Sc₂SbBi (P6₃/mmc), substitutional Ti on the Sc site, substituted fraction x = 1/16 by GGA-PBEsol → energy of substitution 1.25 eV
CoSn2 (I4/mcm), Nb substituting for Sn, 1 in 16 by HSE → energy of substitution 0.06 eV
In₂Sc₆O (Fm3̄m), substitutional Cd on the In site, substituted fraction x = 1/8 by r2SCAN+SOC (remark: doubtful: it includes the strain energy of another functional's geometry) → energy of substitution 0.64 eV
AlGa₂InSb₄ (I4̄2m), substitutional B on the Al site, substituted fraction x = 1/5 by GGA-PBEsol → energy of substitution 1.55 eV